Computed values

| compound | symmetry | system | functional | remark | result |
|---|---|---|---|---|---|
| Ca2RuRhO6 | C2/m | - | r²SCAN+rVV10 | doubtful: it includes the strain energy of another functional's geometry | formation energy -2.06 eV per atom |
| Cd3Zn8 | C2/m | - | hybrid DFT (HSE06) | - | formation energy 0.07 eV per atom |
| SnMo2S4Te2 | Cm | - | MS-PBEl | doubtful: it includes the strain energy of another functional's geometry | formation energy -0.38 eV per atom |
| cotunnite-type CaH2 | - | - | hybrid DFT (HSE06) | - | calculated band gap 4.06 eV |
| Sr2Zn3Al5 | P-4m2 | - | DFT (r2SCAN) | - | lattice constant a 4.341 Å; lattice constant c 11.16 Å; density 3.997 g/cm³; mean distance to the nearest neighbour 2.749 Å |
| In6GaAs7 | R3 | - | r²SCAN0 | - | calculated band gap 1.34 eV |
| La4AgS7 | C2/m | - | DFT (r2SCAN) | - | formation energy -2.06 eV per atom |
| CuBC4N4 | P-43m | +1% biaxial strain in the (110) plane | hybrid DFT (HSE06) | - | volume 16.2 Å³ per atom |
| Mo2Re2SSe7 | Cm | - | r²SCAN+D3(BJ) | - | shortest distance from S to its first shell of neighbours 2.347 Å; longest distance from S to its first shell of neighbours 2.393 Å |
| GaVO4 | Cmcm | ε_[100] = -0.75%, uniaxial | DFT (r2SCAN) | - | energy relative to the unstrained cell 0.459 meV/atom; uniaxial stress, positive in tension -1.602 GPa |
| SrP6 | Fddd | - | hybrid DFT (HSE06) | - | calculated band gap 0.00 eV |
| U2Rh2Ga | P4/mbm | - | PET-OMat-S (machine-learned potential) | without LO-TO splitting | highest zone-center phonon frequency 168 cm⁻¹ |
| LaCdAg3Si2 | Amm2 | - | SevenNet-l3i5 (machine-learned potential) | without LO-TO splitting | highest zone-center phonon frequency 391 cm⁻¹ |
| BaTiRuO6 | P-31m | at a pressure of 4.5 GPa | DFT-PBEsol | - | density of states within about 0.4 eV of the Fermi level 0.698 states/eV per atom |
| Ge2H4O2SSe | Pc | at 3 GPa | optB88-vdW | - | mean electron effective mass 0.65 electron masses |
| Cu3SbTe4 | C2/m | - | hybrid DFT (HSE06) | - | calculated band gap 0.00 eV |